DFT results

formula	space group	theory	remark	formation energy referenced to the R3 phases of GaLuO3 and GaInO3 [meV/atom]
Ga4Lu3InO12	R3, no. 146	HSEsol	doubtful: it includes the strain energy of another functional's geometry	2.194